r2SCAN + transition-state theory gives interstitial H in amorphous In-W oxide (In:W = 5:1) (165-atom sample no. 1) (remark: a learned potential made the glass; the activation energy is too high, to judge by measurements on In-Ga-Zn oxides) a trap-limited defect diffusivity at 100 °C as log10(D in cm²/s), E_F at the CBM, trapping in charge state -1 of -19.2, a trap-limited defect diffusivity at 200 °C as log10(D in cm²/s), E_F at the CBM, trapping in charge state -1 of -15.3, a trap-limited defect diffusivity at 300 °C as log10(D in cm²/s), E_F at the CBM, trapping in charge state -1 of -12.8 and a trap-limited defect diffusivity at 400 °C as log10(D in cm²/s), E_F at the CBM, trapping in charge state -1 of -11.1. r²SCAN predicts that a Ga atom (bonded to 4 O; 2.42 Å from the defect) at interstitial H (charge +1; as a hydroxyl; nearest metals Ga at 2.4 Å, Zn at 2.4 Å, Zn at 2.5 Å, Zn at 2.9 Å and Zn at 3.0 Å) in a-Ga-Zn-O (cation ratio Ga:Zn = 1:2) (remark: not checked against measurements; a learned potential made the glass; includes a lasting rearrangement of the glass; without the cell's charged background, about 0.2 eV higher per unit of positive charge; with the core hole its sign may differ) has a ΔE_B(Ga 1s, initial state) with respect to the pristine-film Ga average of 0.44 eV and a defect-induced initial-state shift in the Ga 1s binding energy of the same atom of 0.28 eV. r²SCAN gives a Ga atom (bonded to 4 O; 3.74 Å from the defect) at an O vacancy with one H 3.6 Å away (charge -1; as H on metal; the missing O was bonded to 3 In and 1 Ga; the metals nearest to the vacant site are Ga at 1.3 Å, In at 1.7 Å, In at 2.6 Å, In at 2.6 Å and In at 3.7 Å) in a-In-Ga-O (cation ratio In:Ga = 3:1) (remark: such values missed their lab check; a learned potential made the glass; metals trap two of the electrons, and in HSE06 such forms are almost never as stable as charge +1) a ⁷¹Ga C_Q of 21.4 MHz and a quadrupole asymmetry parameter η of 0.75. PBEsol ΔSCF on r2SCAN+rVV10 geometries predicts that a surface O atom (bonded to Ir, and to Ti of the adsorbate; 0.8 Å above the adsorbate-free surface's top heavy atom) beside reacted TiBr4 (split into Br3Ti (on Ir and O) and Br (on Ir)) on p(2×2)-O/Ir(111) (0.25 ML, fcc hollow) (areal coverage of 0.98 per square nanometer) (remark: its lab check passed, but had no case like this; other products may be lower) has an O 1s binding energy (referenced to the Fermi level, calibrated to one measured line) of 529.51 eV. HSE06 gives extra O atom at an interstitial site near the amorphous Al2O3/amorphous InGaZnO4 interface (6.0 Å into amorphous InGaZnO4 from interface 2, bonded to 2 O at charge +2 and to 1 Ga + 3 In + 1 Zn at charge -2) (remark: one site in one model) a net spin magnetic moment in charge state +1 of 1 Bohr magnetons, a shortest interatomic distance from the O atom to a bonded neighbor, O, charge state +1 of 1.313 angstrom, an IAO atomic charge of O for the defect in charge state +1 of -0.22 e and a largest atomic Hirshfeld spin population, on O, charge state +1 of 0.58 Bohr magnetons. r2SCAN+rVV10//rev-vdW-DF2 predicts that solid Re(C10H15)(CO)3 (C10H15 has SMILES CC1=C(C)CC(C)=C(C)[CH-]1) (molecular solid in P21/c, primitive cell of 4 formula units, assumed to pack like the corresponding manganese compound) (remark: the same calculation in rev-vdW-DF2 missed its lab check on differences between like compounds) has an electronic sublimation energy (no vibrational corrections) of 105.8 kJ mol⁻¹ and a sublimation enthalpy ΔH_sub at 298 K of 101.0 kJ mol⁻¹. HSE06 at r2SCAN's lattice gives the Te_P-H_i complex in zinc-blende gallium monophosphide (charge 0, C3v symmetry, local vibrational mode: the 2nd highest of 2, a bend or wag of H across its bond to Ga, 2-fold degenerate) (remark: the cell may be too small) a vibrational wavenumber in the harmonic approximation using a cell with 64 sites and a single k point of 853 cm⁻¹. r2SCAN+rVV10 gives the reaction SiH2Cl2(g) → SiHCl2* + H* (dissociative adsorption) at two top atoms that face each other across a trough (bare Si and bare Si) on Si(110) surface with all other surface sites capped by H (lateral cell area of 1.25 nm²) a zero-point energy correction to the activation energy from the adsorbed state of -0.05 eV, a zero-point vibrational contribution to the energy of the activated complex, relative to the separated reactants of -0.04 eV, a zero-point energy correction to the adsorption energy before reaction of 0.00 eV and a zero-point energy correction to the reaction energy from the separated reactants to the product of 0.03 eV. HSE06 on r2SCAN geometries predicts that an O atom (bonded to 2 In and 2 Zn; 3.30 Å from the defect) at an O vacancy (charge 0; the missing O was bonded to 2 In and 2 Zn; nearest metals In at 1.5 Å, Zn at 1.9 Å, Zn at 2.4 Å, In at 2.5 Å and Zn at 2.9 Å) in a-In-Zn-O (cation ratio In:Zn = 1:2) (remark: such values missed their lab check; a learned potential made the glass; includes a lasting rearrangement of the glass) has a nuclear quadrupole coupling constant C_Q of ¹⁷O of 2.12 MHz. r2SCAN+rVV10 predicts that one N2 molecule in amorphous La2Si2O7 (at one cell's lowest site, centred 2.74 Å from the nearest atom of the undisturbed glass, closest contact N to O 2.70 Å) (remark: not checked against measurements; a learned potential made the glass) has an insertion energy (from the gas phase, negative when bound) of -0.24 eV and a zero-point correction to the dissolution energy of 0.05 eV. r2SCAN on r2SCAN+rVV10 geometries gives a C atom (in CH3; bonded to 3 H, and to Ge of the surface) of reacted InMe3 (split into CH3In (on Ge and Si), CH3 (on Ge) and CH3 (on Si)) on bare Si0.5Ge0.5(100), with buckled dimers (p(2×2)) (coverage 0.82 per nm²) (remark: one random arrangement of the alloy; other products may be lower) a ground-state partial charge on C from Bader analysis of -0.44 e, an atoms-in-molecules (AIM) charge on C with the core vacancy present and its charge counted of -1.20 e and a change in adsorbate Bader electron population from the ground state to the core-hole state (overestimates electron transfer) of 0.41. PBEsol gives the band of the symmetric N-C stretch of CH3 bonded to N (3 modes per cell) at the reacting site after the step La-O-H* + Hf(NMe2)4 → La-O-Hf(NMe2)3* + HNMe2 (earlier: LaCp3 binds at O-H and loses Cp as CpH, then H2O replaces the grafted group's Cp with OH, releasing CpH (twice)) on α-cristobalite SiO2(101) with 4.9 single silanols per nm² (1.6 nm² cell) (remark: not checked against measurements; another conformer than in r2SCAN+rVV10; other bonds also changed, which the equation doesn't show; the product may have lower forms; rough, from few k-points) an infrared band strength per cell, summed over the two in-plane axes of 410 km/mol. PBEsol ΔSCF on HSE06 geometries gives an N atom (bonded to 2 Si at 1.68 to 1.72 Å and 1 Al at 1.86 Å; bonded to the added Al; 2.9 Å into the amorphous Si3N4 from the interface) at a Si dangling bond (backed by three N) with Al in place of the Si (charge -1; spin moment 1 μB; 2.1 Å into the amorphous Si3N4 from the interface) in a stack of Si3N4 capped with SiO2 (remark: atoms' shifts narrowly missed their lab check; one small model of the interface; the mean of any spin-split line) a XPS binding-energy shift of N 1s from the same atom's defect-free value of -1.54 eV. TASK predicts that carbon on the oxygen site with added fluorine near the interface of a-SiO2 on a-InGaZnO4 (depth in a-InGaZnO4 = 1.7 Å, relative to interface 1) (remark: one site in one model; a metastable level in HSE06; includes a wider rearrangement of the stack; the same calculation in HSE06 missed its lab check) has a (+2/+1) charge transition level above the a-InGaZnO4 VBM of 1.29 eV. rev-vdW-DF2 predicts that the band of the C-H stretch of CH3 bonded to C (mixed with the C-H stretch of CH2 bonded to C and two Rh; the higher in wavenumber of 2 such; one mode per cell) at the reacting site before the step Et* + H* → C2H6 (earlier: C2H6 dissociates at a bond to H) on uncovered (111) face of rhodium (A_cell = 1.0 nm²) has an average length of the bonds undergoing the stretching vibration of 1.106 angstrom. r2SCAN+rVV10 + transition-state theory with a kT/h prefactor gives an O vacancy near the interface of SiO2 on Si0.5Ge0.5(001) strained to Si (2.0 Å into the amorphous SiO2 from interface 1, total charge 0, reaction: Si-Si + HF → Si-F + H-Si) (remark: one path at one site in one model; an end point may not be fully relaxed; more than one step, with one saddle converged; not checked against measurements) a log10 of the ZPE-corrected forward rate constant in s⁻¹ at 125 °C of 1.4 and a log10 of the ZPE-corrected forward rate constant in s⁻¹ at 400 °C of 6.3. LDA on r2SCAN+rVV10 geometries gives the Nb(111)/wz-Al0.67Sc0.33N(0001)/Nb(111) heterostructure under short-circuit conditions (monodomain layer 8 cation planes thick, lower-fraction cation ordered into zigzag chains, abrupt junctions, bcc Nb strained to be commensurate with the layer) (remark: the same calculation in HSE06 missed its lab check; the electrode is strained by up to 5.3%) an electron barrier Φ_e at the interface with negative bound polarization charge of 0.84 eV, an E_C − E_F at the interface that the polarisation points towards of 0.61 eV, a Φ_p (P pointing away from the interface) of 1.91 eV and a φ_Bp at the interface where P points from the film into the electrode of 2.14 eV. r²SCAN gives Si-site Sb at the coincidence heterointerface of NiSi2(111) and cubic (3C) SiC(111) with both surfaces terminated by Si (1 solute per 1.13 nm², 9:13 surface unit cell match, twist angle 13.9°, SiC strain 2.9% and 2.9%) (remark: this method missed its lab check; an idealized interface, with no sites tried inside the SiC; the conductor would break within itself first) a Δ(2γ_int) per solute atom in the Rice-Wang model, solute on the NiSi2 fracture surface (negative = embrittling) of -1.65 eV and an areal change in work of separation caused by the solute (negative if embrittling), solute on the NiSi2 fracture surface of -0.23 J m⁻². r2SCAN+rVV10 gives a slab model of the antipolar orthorhombic Pbca ZrO2 (210) surface (free-standing, 8 cation layers) (top and bottom surfaces each with 3 H2O added per 74 Å², Miller indices of the 10.1 × 5.3 × 5.1 Å cell) (remark: not checked against measurements) a surface stress component parallel to the 5.08 Å lattice vector (positive = tensile) of -1.12 N/m, a surface stress component perpendicular to the 5.08 Å axis (positive in tension) of 0.50 N/m and a magnitude of the shear component of the surface stress along the 5.08 Å axis of 0.00 N/m. RPBE//r2SCAN+rVV10 predicts that the ligand transfer F* + TiCl4 → Cl* + TiFCl3, which hands Cl to a top Hf atom (originally bonded to 6 F; already with 2 Cl in place of as many F) on HfF4(100) surface (A = 1.52 nm² per surface cell) (remark: r2SCAN+rVV10 missed its lab check on barriers; a higher saddle may lie on the way; other bonds change too; the barrier may be largely the molecule's release from another site; the saddle may be that of another motion) has an energy barrier from the adsorbed state of 0.34 eV, a transition-state energy relative to the separated reactants of 1.42 eV, a barrier for the reverse step, starting from the adsorbed products of 0.24 eV and an overall activation energy with desorption included, taken as the largest climb from any state to a later one of 1.42 eV. HSE06 on r2SCAN+rVV10 geometries gives wurtzite ZnO with Cd on 8.33% of the cation sites ((0001) film at -1% biaxial strain, one quasi-random Zn44Cd4O48 cell) (remark: this method missed its lab check) a calculated VBM–CBM gap (counting any defect levels) of 2.34 eV. HSE06 on r2SCAN geometries predicts that an O atom (bonded to 1 In and 2 Ga; 2.85 Å from the defect) at an O vacancy with one H 2.5 Å away (charge -1; as H on metal; the missing O was bonded to 2 Ga and 1 Zn; the metals nearest to the vacant site are Ga at 1.4 Å, Zn at 1.6 Å, Ga at 2.9 Å, Ga at 3.4 Å and Zn at 3.4 Å) in amorphous In-Ga-Zn-O (In:Ga:Zn = 2:3:1) (remark: such values missed their lab check; a learned potential made the glass; metals trap two of the electrons, and in HSE06 such forms are almost never as stable as charge +1) has a nuclear quadrupole coupling constant C_Q of ¹⁷O of 3.92 MHz. r2SCAN+rVV10 predicts that a vacuum-separated Hf0.5Zr0.5O2 (101) slab containing 6 cation planes and constructed from the tetragonal structure (space group P42/nmc) (indexed on a 3.6 × 3.6 × 5.2 Å cell, Hf and Zr in alternate planes, 1×2 cell, bare, doped with 2 Y for Hf and 1 O vacancy per 90 Å² cell, dopants in the middle layers) (remark: not checked against measurements) has a ⟨ECoN⟩ of Y of 7.85, a mean yttrium bond length ⟨d⟩ of 2.329 angstrom, an average Bader charge on the yttrium atoms of 2.26 e, a closest Y···Y contact distance of 7.23 angstrom, a shortest Y–V_O distance of 4.12 angstrom and a mean change in the vectors of bonds distant from the dopant sites of 0.13 angstrom. r²SCAN gives ZrO2:(Ca,W) in the polar Pca2₁ phase, on 3.12% and 3.12% of cation sites respectively (zero external stress, random alloy modelled by one Zr30CaWO64 SQS) a tr(ε^S)/3 (static, relative) of 27.0, a low-frequency dielectric constant along [100], the long axis, at constant strain of 22.4, a b-axis static k value at fixed strain of 29.1 and a static dielectric tensor component ε_33 at fixed strain, with 3 along the polar axis c of 29.4.